- ZrPd₂Au₆ [C2/m]: DFT-r2SCAN elastic tensor component C11 191 GPa, elastic tensor component C12 145 GPa, elastic tensor component C13 131 GPa, elastic tensor component C22 201 GPa, elastic tensor component C23 140 GPa, elastic tensor component C33 194 GPa
- FeRh₄Pt [P4/mmm]: DFT-r2SCAN logarithmic volume derivative of the magnetic moment 1.15, bulk modulus (K) 251 GPa
- BaNi₃Si₂ [C2/m]: DFT-r2SCAN energy width ΔE of the hyperbolic window 0.00 eV, interband ε_2 averaged over 800–2500 nm 34
- TiMo [Cmmm]: DFT-r2SCAN Ti 3d orbital occupancy per atom 2.8, band center ε_3d − E_F of occupied Ti states -1.38 eV, Mo 4d orbital occupancy per atom 5.4, band center ε_4d − E_F of occupied Mo states -1.99 eV
- MgNiPtAl [F-43m]: DFT-r2SCAN formation enthalpy -0.7 eV per atom
- LiMoO₂ [R3̄m]: r2SCAN+U formation enthalpy -2.1 eV per atom
- La₂MgNi₃Sb₄ [P4̄m2]: DFT-r2SCAN optical dielectric constant (real part, 633 nm) 4.0, ε″(633 nm) 19
- C₆H₄F₂ [P2₁/c]: r2SCAN+rVV10 mean atomic volume 10 Å³ per atom